{"compound": "Ba2Cu2HfSe3S2", "space_group": "C2/m, No. 12", "method": "HSE", "remark": "doubtful: it includes the strain energy of another functional's geometry", "Ba2Cu2HfS5–Ba2Cu2HfSe5 mixing energy (C2/m endmembers as reference) [meV/atom]": 4.785}
{"compound": "Ba2Cu2HfSe4S", "space_group": "Cm, No. 8", "method": "LDA", "remark": "doubtful: it includes the strain energy of another functional's geometry", "Ba2Cu2HfS5–Ba2Cu2HfSe5 mixing energy (C2/m endmembers as reference) [meV/atom]": 7.799}